First-principles data

Q: What does r2SCAN meta-GGA give for a neutral missing Sc atom (v<sub>Sc</sub>) in orthorhombic MgScZr<sub>2</sub>N<sub>4</sub> (No. 74) (Sc-rich conditions)?
A: The unrelaxed formation energy is 6.03 eV and the change of net moment is 0.0 μB.

Task: estimate the HSE06 hybrid DFT result for In on Cd's site in MgCd4Se5 (I-4).
Answer: transition level above valence band (+1/0) 1.92 eV and transition level below conduction band (+1/0) 0.02 eV

Q: What does r2SCAN meta-GGA give for a monoclinic Cu<sub>2</sub>ZnSiTe<sub>2</sub>Se<sub>2</sub>(001) slab (No. 5) (terminated by half a layer of Zn over Te)?
A: The tensile surface stress averaged over directions is 0.1 N/m.

Task: estimate the r2SCAN meta-GGA result for a rhombohedral Ba<sub>2</sub>CaC<sub>6</sub>O<sub>6</sub>N<sub>6</sub>(0001) slab (No. 148) (terminated by Ba over C<sub>3</sub>O<sub>3</sub>N<sub>3</sub>, from the bulk band edges).
Answer: electron affinity 1.0 eV

Q: What does r2SCAN+U give for orthorhombic W<sub>3</sub>O<sub>7</sub>(PO<sub>4</sub>) (No. 19)?
A: The nearest neighbours (P–O) is 1.52 Å and the nearest neighbours (W–O) is 1.82 Å.

Q: What does r2SCAN meta-GGA give for the (111) surface of MgNi2Sn (Fm-3m) (ending in half a plane of Mg over Ni)?
A: The work function is 3.5 eV.

Task: estimate the r2SCAN meta-GGA result for Ni in dilute solid solution in cubic Zr<sub>4</sub>BN<sub>3</sub> (No. 221) (remark: it replaces B; with a chemical potential of -1.42 eV for the replaced atom).
Answer: heat of solution from its element 0.76 eV

Q: What does r2SCAN with HSE06 band edges give for Pd vacancy in La2Pd2O5 (P42/m) (remark: further charges may be stable)?
A: The zero phonon line (electron capture at charge -1) is 2.11 eV, the relaxation energy (electron capture at charge -1) is 0.50 eV, the mean phonon energy (electron capture at charge -1) is 47 meV, the lower bound on the Huang Rhys factor (electron capture at charge -1) is 10.6, the classical barrier to nonradiative capture (electron capture at charge -1) is 1.28 eV and the emission peak if radiative (electron capture at charge -1) is 1.60 eV.

Q: What does r2SCAN with HSE06 band edges give for the Li interstitial (Li<sub>i</sub>) in t-HfO<sub>2</sub> (in the growth regime where the defect forms most readily) (remark: further charges may be stable)?
A: The formation energy with Fermi level in mid gap is 0.07 eV.

Q: What does r2SCAN meta-GGA give for Sn in dilute solid solution in hexagonal ThRhGa (No. 189) (remark: it replaces Ga; with a chemical potential of -0.87 eV for the replaced atom)?
A: The heat of solution from its element is -0.82 eV.

Task: estimate the HSE06 hybrid DFT result for the random-alloy phase of PbS<sub>0.257</sub>Te<sub>0.743</sub> (No. 225).
Answer: calculated gap bowing -0.27 eV

Task: estimate the HSE06 hybrid DFT result for F substituting for Se (F<sub>Se</sub>) in orthorhombic Cu<sub>2</sub>CdGeSe<sub>2</sub>S<sub>2</sub> (No. 42).
Answer: transition level above valence band (+1/-1) 0.93 eV and transition level below conduction band (+1/-1) 0.29 eV

Task: estimate the r2SCAN meta-GGA result for a missing Te atom (v<sub>Te</sub>) in ZnTe (remark: v_Te can rearrange into a lower defect).
Answer: transition level above valence band (+2/0) 0.77 eV

Task: estimate the r2SCAN+rVV10 result for the (1-11) surface of C20H24N2O14Rb2 (P-1) (ending in H (out of HO2) over O (out of HO), half a plane of H, HO, H (out of HO), 2 O (out of HO2) and H).
Answer: calculated gap at face 1.85 eV

Task: estimate the r2SCAN+rVV10 with HSE06 band edges result for antisite Te on the Hg sublattice (Te<sub>Hg</sub>) in tetragonal HgZnTe<sub>2</sub> (No. 115) (in the growth regime where the defect forms most readily).
Answer: formation energy with Fermi level at valence band top (charge +2) 1.22 eV, formation energy with Fermi level at valence band top (charge +1) 1.27 eV, formation energy with Fermi level at valence band top (charge 0) 1.52 eV, formation energy with Fermi level at valence band top (charge -1) 2.56 eV and formation energy with Fermi level at valence band top (charge -2) 3.46 eV

Q: What does HSE06 hybrid DFT give for the S–Zn complex (S<sub>O</sub>–Zn<sub>Ga</sub>) in beta-Ga<sub>2</sub>O<sub>3</sub> (No. 12) (remark: S_O–Zn_Ga(+5) can rearrange into a lower defect; S_O–Zn_Ga(+5) has rearranged away from the named sites; S_O–Zn_Ga(+5) may not be converged; the host may rearrange around S_O–Zn_Ga(+5))?
A: The metastable transition level above valence band (+5/+4) is 2.41 eV and the metastable transition level below conduction band (+5/+4) is 1.77 eV.

Q: What does r2SCAN+rVV10 give for RhS4 (P21/c)?
A: The formation energy is -0.3 eV per atom.

Q: What does HSE06 hybrid DFT give for Br on Se's site in BaCuSeF (P4/nmm)?
A: The transition level above valence band (+1/-1) is 2.10 eV and the transition level below conduction band (+1/-1) is 0.45 eV.

Q: What does r2SCAN meta-GGA give for a (20-1)-oriented surface of monoclinic ZnNi<sub>2</sub>O<sub>3</sub>(O<sub>2</sub>) (No. 12) (terminated by O over Ni)?
A: The tensile surface stress averaged over directions is 0.8 N/m.

Q: What does HSE06 hybrid DFT give for Mg on Ga's site in ScGa3N4 (Cm) (site 2a at 0.24 0 0.9)?
A: The zero phonon line (electron capture at charge 0) is 2.91 eV, the relaxation energy (electron capture at charge 0) is 0.64 eV, the mean phonon energy (electron capture at charge 0) is 60 meV, the lower bound on the Huang Rhys factor (electron capture at charge 0) is 10.6, the classical barrier to nonradiative capture (electron capture at charge 0) is 2.03 eV and the emission peak if radiative (electron capture at charge 0) is 2.28 eV.

Task: estimate the r2SCAN meta-GGA result for the B–O complex (B<sub>C</sub>–O<sub>C</sub>) in cubic diamond (C).
Answer: transition level above valence band (+1/0) 0.79 eV, transition level above valence band (0/-1) 2.85 eV and transition level above valence band (-1/-2) 4.38 eV

Q: What does r2SCAN meta-GGA give for an A-type Y<sub>2</sub>O<sub>3</sub>(10-11) slab (No. 164) (terminated by half a layer of O over Y)?
A: The filled surface states above valence top is 0.13 eV, the empty surface states below conduction bottom is 0.41 eV and the tensile surface stress averaged over directions is 2.1 N/m.

Q: What does r2SCAN+rVV10 with HSE06 band edges give for the S self-interstitial (S<sub>i</sub>) in GdFeO3-type BaZrS<sub>3</sub> (in the growth regime where the defect forms most readily) (remark: further charges may be stable)?
A: The formation energy with Fermi level at valence band top (charge +4) is -1.44 eV, the formation energy with Fermi level at valence band top (charge +3) is -0.96 eV, the formation energy with Fermi level at valence band top (charge +2) is -0.53 eV, the formation energy with Fermi level at valence band top (charge +1) is 0.49 eV, the formation energy with Fermi level at valence band top (charge 0) is 0.95 eV and the formation energy with Fermi level at valence band top (charge -1) is 3.36 eV.

Task: estimate the r2SCAN+rVV10 result for C9H6EuN3O7 (P-1).
Answer: layer net moment 6 μB per formula unit, layer thickness between outermost nuclei 13.58 Å, layer spacing in the crystal 9.94 Å and shortest contact between layers 1.83 Å

Task: estimate the r2SCAN+rVV10 with HSE06 band edges result for Pm substituting for Hg (Pm<sub>Hg</sub>) in orthorhombic HgZnSe<sub>2</sub> (No. 33) (in the growth regime where the defect forms most readily).
Answer: formation energy with Fermi level at valence band top (charge +1) 0.42 eV and formation energy with Fermi level at valence band top (charge 0) 1.49 eV

Task: estimate the r2SCAN with HSE06 band edges result for an Al dopant on a Hf site (Al_Hf) in SrHfSi3O9 (#188) (remark: further charges may be stable).
Answer: zero phonon line (electron capture at charge 0) 4.69 eV, relaxation energy (electron capture at charge 0) 1.47 eV, mean phonon energy (electron capture at charge 0) 80 meV, lower bound on the Huang Rhys factor (electron capture at charge 0) 18.4, classical barrier to nonradiative capture (electron capture at charge 0) 1.77 eV and emission peak if radiative (electron capture at charge 0) 3.23 eV

Task: estimate the r2SCAN+rVV10 with HSE06 band edges result for Mg on Al's site in Sr3AlSb3 (Cmce).
Answer: transition level above valence band (0/-1) 0.03 eV and transition level below conduction band (0/-1) 1.00 eV

Q: What does r2SCAN+rVV10 give for tetragonal GaBi (No. 129)?
A: The exfoliation energy is 26.4 meV/Å², the exfoliation energy is 128 meV/atom, the layer states at Fermi level is 0.27 per eV per atom, the layer work function is 3.97 eV and the layer thickness between outermost nuclei is 3.71 Å.

Task: estimate the r2SCAN+rVV10 result for monoclinic Ag<sub>2</sub>PbIrBr<sub>8</sub> (No. 10).
Answer: volume 28 Å³ per atom

Q: What does r2SCAN with HSE06 band edges give for Cl on O's site in ZnSO4 (Pnma) (site 4c at 0.13 0.25 0.77, in the growth that favours it most) (remark: By its imaginary polar vibration the perfect crystal would distort at 0 K, and these numbers are for the undistorted form)?
A: The formation energy with Fermi level in mid gap is 2.24 eV.

Q: What does HSE06 hybrid DFT give for P substituting for Si (P<sub>Si</sub>) in X1-Lu<sub>2</sub>SiO<sub>5</sub>?
A: The transition level above valence band (+1/-1) is 5.08 eV and the transition level below conduction band (+1/-1) is 1.27 eV.

Task: estimate the r2SCAN meta-GGA result for the random-alloy phase of Co<sub>2</sub>Fe<sub>0.75</sub>Zr<sub>0.25</sub>Al (No. 225).
Answer: mean nearest neighbour distances (Co–Fe) 2.48 Å and mean nearest neighbour distances (Co–Zr) 2.56 Å